When YZrGa3 in Cmcm is calculated with r2SCAN, the electric field gradient Vzz at Y is -1.86 ×10²¹ V/m², the EFG asymmetry parameter η at the Y site is 0.28, the electric field gradient Vzz at Zr is -3.26 ×10²¹ V/m², the EFG asymmetry parameter η at the Zr site is 0.09, the abs(CQ) for Zr is 13.9 MHz and the highest zero-field quadrupole resonance frequency of the Zr nuclei is 4.15 MHz.
When TiTa2Mn3 in #123 is calculated with r2SCAN, the imaginary part of the interband dielectric function at 3 eV is 30 and the imaginary part of the interband dielectric function at 5 eV is 17.
We ran r²SCAN+U+rVV10 on Cu(NH3)2Cl2 in Cmcm and found that its magnetization M is 0.00 Bohr magnetons per atom.
We ran r2SCAN on Sc3Au4Ge2Si2 in #71 and found that its CIE L* is 77, its CIELAB a* (+ red, − green) is -1, its CIE b* is 1 and its C* value in CIELAB color space is 2.
When Ba2InGa2Sb4 in #12 is calculated with r²SCAN+rVV10, the average interband contribution to Im(ε) in the 800–2500 nm range is 20.
We ran r2SCAN on Mg8Pd2Si in C2/m and found that its shear modulus is 26.2 GPa, its elastic modulus (E) is 68.2 GPa, its ν is 0.30, its mass density is 3.43 g/cm3, its bulk modulus is 54.9 GPa and its universal elastic anisotropy index is 1.0.
When NiPd4 in #139 is calculated with r2SCAN, the E_form is -0.02 eV per atom.
When V3Mo6Cr2 in C2/m is calculated with r2SCAN, the maximum local spin magnetic moment μ_spin within a sphere is 2.11 μ_B.
As measured, B2O3 (amorphous) has a refractive index of 1.48 (glass). As measured, B2O3 (hexagonal, P3121) has a size of the birefringence of 0.033. When B2O3 in R-3c is calculated with r²SCAN+rVV10 shifted to the HSE06 gap, the static refractive index n(0) is 1.61, the ε_inf is 2.59, the optical constant n at 589 nm is 1.62, the long-wavelength refractive-index anisotropy is 0.175, the birefringence value (Δn) at λ = 589 nm is 0.183 and the Abbe number Vd is 68.
We ran r2SCAN on Y2CoAl4Ge2 in I4/mmm and found that its average interband contribution to Im(ε) in the 800–2500 nm range is 19.
We ran r²SCAN+rVV10 on Rb2PbSn2S4 in #12 and found that its tin 5s band centre (filled states only, valence band top at zero) is -6.41 eV, its per-atom electron population of the occupied Sn(5p) states is 2.0, its per-atom electron population of the occupied S(3p) states is 4.8 and its sulfur 3p band centre (filled states only, valence band top at zero) is -2.83 eV.
We ran r2SCAN on Ba2InGa7 in #115 and found that its Bader partial charge averaged over Ba sites is 1.22 e, its Bader partial charge averaged over In sites is -0.10 e and its Bader partial charge averaged over Ga sites is -0.34 e.
We ran r2SCAN on Ni2RuPdAl4 in #166 and found that its plasma frequency ωp is 4.55 eV, its root-mean-square Fermi velocity is 4.82 ×10⁵ m/s, its product of electrical resistivity ρ and carrier mean free path λ is 13.4 ×10⁻¹⁶ Ω m², its smallest principal plasma frequency is 4.04 eV, its largest principal value of ωp is 4.79 eV and its ρλ along the most favorable axis is 11.8 ×10⁻¹⁶ Ω m².
We ran r2SCAN on SrCaMgAg in F-43m and found that its spectral reflectance R(λ) at 450 nm is 54 %, its spectral reflectance R(λ) at 550 nm is 47 %, its spectral reflectance R(λ) at 633 nm is 49 % and its spectral reflectance R(λ) at 650 nm is 49 %.
When La4As3O4 in #38 is calculated with r2SCAN, the ⟨V_Bader⟩(La) is 20.5 Å3, the ⟨V_Bader⟩(As) is 32.5 Å3 and the ⟨V_Bader⟩(O) is 14.1 Å3.
We ran r2SCAN on Ca2Pd6Te in #12 and found that its ħω_p (intraband, unscreened) is 3.35 eV, its minimum Drude plasma frequency over polarization directions is 2.89 eV, its lowest plasmon energy ħω_pl is 10.19 eV, its Q_LSP (−ε′/ε″) at 633 nm is 0.11, its total solar absorptance of an opaque surface is 43 % and its daylight transmittance of a 10 nm film is 33 %.